* cubic InRhCuHf in F-43m: DFT-PBEsol room-temperature resistivity 40.8 micro-ohm cm
* Hf3TiCN2 in I4mm: DFT (r2SCAN) room-temperature resistivity 42.1 micro-ohm cm